La4Ni2Zn2BC in I4/mmm, tetragonal; hybrid DFT (HSE06) (remark: doubtful: the cell and its end members may not have kept one structure); mixing energy relative to La2NiZnC and La2NiZnB in the P4/mmm structure: -14.54 meV/atom